DFT results

We ran B3LYP-D4/C-PCM on the second transition state for Ga–N bond cleavage in GaCl2(H2O)-NHGa(OH)2(H2O) (GaN cluster model) by H3PO4 in aqueous solution (3 further explicit waters, etchant at 1 mol/L, a path on which the metal first binds the new group; at this point: Ga-N breaks) and found that its Ga–N distance to the leaving group is 2.880 angstrom and its imag. freq. (abs. value) is 108 cm-1.